r²SCAN gives KHf2N3 (Cmcm) a total magnetic moment per atom of 0.00 μB/atom.
optB88-vdW gives trigonal SnSb₄Se₄ (No. 164) a total magnetic moment per atom of 0.00 μB/atom.
r²SCAN gives monoclinic Ti₄InN (No. 12) a total magnetic moment per atom of 0.00 μB/atom.
r²SCAN+rVV10 gives hexagonal SmRh₂Zn₃ (No. 191) (remark: 4f moments left out) a total magnetic moment per atom of 0.00 μB/atom.
r²SCAN gives trigonal Pd₂In₂Ga (No. 164) a total magnetic moment per atom of 0.00 μB/atom.
HSE06 gives orthorhombic ZnSn₂O₅ (No. 63) a total magnetic moment per atom of 0.00 μB/atom.
r²SCAN gives SrGaN (P4/nmm) a total magnetic moment per atom of 0.00 μB/atom.
r²SCAN predicts that Zr2Mn3Ir (R-3m) (remark: the magnetic order is undecided) has a total magnetic moment per atom of 0.41 μB/atom.